Calculated properties

| Formula | Symmetry | Case | Functional | Remark | Result |
|---|---|---|---|---|---|
| NbVNi6 | P-6m2 | - | r2SCAN | - | volumetric mass density 8.975 g/cm^3; average distance from each atom to its closest neighbor 2.481 angstrom; unit-cell edge length a 5.022 angstrom; unit cell dimension c 4.202 angstrom; avg. distance from V to its 12 NNs 2.531 angstrom; avg. distance from Nb to its 12 NNs 2.544 angstrom |
| VFeMnGeN | Fmmm, No. 69 | - | PBEsol | doubtful | volumetric mass density 7.594 g/cm^3; average distance from each atom to its closest neighbor 2.002 angstrom; unit-cell edge length a 7.314 angstrom; lattice constant b 7.681 angstrom; unit cell dimension c 7.733 angstrom; avg. distance from Fe to its 2 NNs 1.872 angstrom |
| Ag₂GeS₃ | P2₁/c, No. 14 | - | r2SCAN | - | hole effective mass m_h* harmonically averaged over directions 1.446 m_e |
| TiMo₇ | R3̄m, No. 166 | neutral Mo(Ti), 32-atom cell | r2SCAN | - | average outward movement of the atoms coordinating the defect site -0.018 angstrom; largest displacement of a host atom 0.026 angstrom |
| Au₃GaSn | P2₁/m, No. 11 | (010) surface, 8.4 Å film | HSE06 | - | calculated VBM–CBM gap 0.00 eV |
| BaZn₂InSn | - | (100) thin film, about 9 Å thick (on the ordered crystal's own axes) | HSE06 | doubtful | N(E) within ~0.2 eV of E_F 0.317 states/eV per atom |
| Cs₂CuBrCl₆ | I4/mmm, No. 139 | (100) surface, 11.2 Å film | HSE06 | - | ionization potential (IP) 7.39 eV |
| Pb₂TiSnO₆ | R3, No. 146 | neutral V(Pb) (site 1 of 2), 30-atom cell | revPBE0 | - | calculated largest energy gap near the Fermi level 3.728 eV; calculated energy gap between occupied and unoccupied states 3.728 eV |